First-principles data

formula  system  functional  WBI_min(Ga–O_carboxyl)  highest Ga–O(carboxyl) Wiberg bond order  lowest Wiberg bond order from Ga to the ligand's amine N  highest Wiberg bond order from Ga to the ligand's amine N  minimum gallium–water Wiberg bond index  highest WBI among the Ga–H2O bonds
monocation [Ga(C2H4NO2)2(H2O)2]⁺ in water solution  octahedral, singlet, ligand bound by 2 amine N and 2 carboxyl O; ligand, in any protonation state: glycinate  ωB97M-V/SMD//B3LYP-D4 with no outer waters  0.46  0.47  0.42  0.43  0.34  0.35